Computed values

Formula	Space group	Case	Method	Remark	Result
non-crystalline Ga2O3	-	Ga atom (bonded to 5 O; 2.81 Å from the defect) at interstitial H (charge -1; as H on metal; nearest metals Ga at 1.7 Å, Ga at 1.9 Å, Ga at 2.8 Å, Ga at 3.2 Å and Ga at 3.3 Å)	r2SCAN	not checked against measurements; a learned potential made the glass; usually not the lowest form at this charge; without the cell's charged background, about 0.2 eV higher per unit of positive charge; with the core hole its sign may differ	initial-state Ga 1s binding-energy shift (relative to its element's mean in the defect-free film) 0.05 eV; initial-state Ga 1s binding-energy shift (relative to the same atom without the defect) -0.23 eV
Th diffusion in the Ir bulk	-	-	PBEsol	the same calculation in r2SCAN missed its lab check	activation energy including any defect formation 3.38 eV
hydroxylated monoclinic HfO2(001), with 7.6 bridging OH per nm², after adding 7.6 HF per nm²	-	one impact of a neutral 25 eV Ar atom, incident along the normal, on a line that passes 1.80 Å from H 0.1 Å above the top and 0.96 Å from F 0.9 Å below the top, slab at 0 K, depths below the host's highest atom, negative above it	r2SCAN molecular dynamics	one trajectory, not a mean	distance from the projectile to its nearest atom (at 1.2 fs) 2.97 Å; distance from the projectile to its nearest atom (at 7.1 fs) 2.48 Å; distance from the projectile to its nearest atom (at 13 fs) 2.10 Å; distance from the projectile to its nearest atom (at 19 fs) 1.83 Å; distance from the projectile to its nearest atom (at 22.8 fs) 1.68 Å; distance from the projectile to its nearest atom (at 27.1 fs) 1.76 Å
reaction Ru(CH2CHCHCH2)(PhEt)* + O* → Ru(CH2CHCHCH2)* + cyclo[C(CH2CH3)(O)CHCHCHCHCH]* on Ru(0001) precovered with 5.0 O per nm²	-	1.59 nm² cell, PhEt: ethylbenzene	harmonic transition-state theory on rev-vdW-DF2	this method missed its lab check on clean surfaces' barriers; a pose with a barely broken bond is lower; an adsorbed state may be short-lived; the barrier may be far too high, as the path may not begin at the reactant's lowest pose; the barrier may be too low, as DFT didn't follow the whole path; DFT didn't follow the whole path; may be too fast, as any rise to the separated fragments isn't counted	log10 of the forward rate constant in s⁻¹ (200 °C, per site at unit coverages) -1.8; log10 of the forward rate constant in s⁻¹ (300 °C, per site at unit coverages) 0.8; log10 of the forward rate constant in s⁻¹ (400 °C, per site at unit coverages) 2.6
AlSc	Pm-3m, #221	vacancy-mediated migration of Mn, on Al's site, paired with a vacancy of Al	RPBE on r2SCAN geometries	the same calculation in r2SCAN missed its lab check; the whole cell distorts, so it may depend on the cell's size; an upper bound	activation energy of diffusion at a fixed vacancy concentration 2.44 eV
interfacial O-vacancy–NH complex at the amorphous Al2O3/β-Ga2O3(-201) interface	-	1.1 Å into the β-Ga2O3 from interface 1	HISS	one site in one model; the passivant doesn't stay bonded at the defect; includes a wider rearrangement of the stack; the same calculation in HSE06 missed its lab check	transition level above valence band of β-Ga2O3 (+2/0) 2.31 eV
wz-AlN:In,Gd with 16.7% In and 16.7% Gd as percentages of all cation sites	-	stress-free, one quasi-random Al32In8Gd8N48 cell, uniform polarization reversal through the layered hexagonal structure	r2SCAN	not checked against measurements	switching barrier 291.1 meV per formula unit; energy of the reversed state relative to the start, with the dopants left in place 0.0 meV per formula unit; spontaneous polarization (half the charge switched along c) 117.1 μC/cm²
m-ZrO2	-	complex formed by a vacancy on the O sublattice and a Ga substitutional on Zr, in its lowest form at each charge	r2SCAN	its two charges lie on unlike sites or axes; not checked against measurements	transition level above valence band (+1/-1) 2.98 eV; pressure coefficient of the transition level's height above the valence band (+1/-1) 11 meV/GPa; pressure coefficient of the transition level's depth below the conduction band (+1/-1) -10 meV/GPa
(2×1) phase of H-covered Si(001)	-	band of the bend of SiH bonded to three Si (4 modes per cell) at the reacting site after the step H* + H* → H2(g) (with one atom from each of two neighbouring top atoms that aren't dimerised (SiH-H and SiH-H); each site atom also has an outer H), 2.4 nm² cell	rev-vdW-DF2	not checked against measurements; the product may have lower forms	infrared intensity (per cell, field normal to the surface) 0.4 km/mol
gas-phase dissociation PtMe2(PMe3)⁺ → PtMe(PMe3)⁺ + CH3	-	-	ωB97M-V//ωB97X-D3(BJ)	not checked against measurements	dissociation energy at 0 K 1.29 eV
C-type Y2O3	-	complex formed by a vacancy on the O sublattice and a N substitutional on O, charge 0, spin 1/2, about C1 symmetry, nucleus: O with 4 Y at 2.22 to 2.35 Å, 2.22 Å from the atom with the most spin	r2SCAN on HSE06 geometries	in a test radical the isotropic part was over 25% off the all-electron value	isotropic ¹⁷O hyperfine coupling a -14.9 MHz; axial ¹⁷O hyperfine coupling b (A∥ = a + 2b) -3.60 MHz
polar Pca2₁ HfO2 with cation-site Al and anion-site H fractions of 3.12% and 1.56% respectively	-	stress-free, one quasi-random Hf31AlO63H cell	HSE06 on r2SCAN+rVV10 geometries	not checked against measurements	calculated band gap (counting any defect levels) 5.88 eV
gas-phase protolysis Ru(Me-amd)2(CO)2 + HCl → Ru(Me-amd)Cl(CO)2 + HMe-amd	-	HMe-amd: N,N'-dimethylacetamidine, Me-amd: N,N'-dimethylacetamidinate	ωB97M-V//ωB97X-D3(BJ) (ωB97X-V for some structures)	this method missed its lab check on transition metals' reaction enthalpies	reaction enthalpy at 298 K 28.3 kJ/mol; Gibbs energy of reaction at 100 °C and 1 bar 6.8 kJ/mol; Gibbs energy of reaction at 200 °C and 1 bar -0.4 kJ/mol; Gibbs energy of reaction at 300 °C and 1 bar -7.7 kJ/mol; Gibbs energy of reaction at 400 °C and 1 bar -15.2 kJ/mol
H-covered (000-1) surface of InN	-	reaction InCH3(g) + H* → InH(CH3)* (insertion in a surface bond) at a surface N atom, H on three top atoms in four, 1.30 nm² cell	r2SCAN+rVV10	-	length of the new In-N bond in the product 2.29 Å; length of the new In-H bond in the product 1.75 Å
a-InZnO (In:Zn = 1:5)	-	Zn atom (bonded to 4 O at 1.92 to 1.99 Å), defect-free, quenched sample 3	LAK on r2SCAN geometries	such values missed their lab check; a learned potential made the glass	quadrupole coupling C_Q of ⁶⁷Zn -9.6 MHz
ferroelectric TaLiO3	R3c, #161	Ag substitutional on Ta	HSE06	less sure for a partly filled d or f shell; the host's gap is unsure	transition level above valence band (-2/-3) 2.52 eV; transition level below conduction band (-2/-3) 2.91 eV; transition level above valence band (-3/-4) 3.27 eV; transition level below conduction band (-3/-4) 2.16 eV